| compound | symmetry | system | functional | nearest-neighbor Ti-P distance (charge state +3) [Å] | nearest-neighbor Ti-P distance (charge state +2) [Å] | nearest-neighbor Ti-Al distance (charge state +1) [Å] | nearest-neighbor Ti-P distance (charge state 0) [Å] |
|---|---|---|---|---|---|---|---|
| ordered In0.5Al0.5P | P-4m2 | Ti_{i} | HSE06 | 2.41 | 2.42 | 2.64 | 2.52 |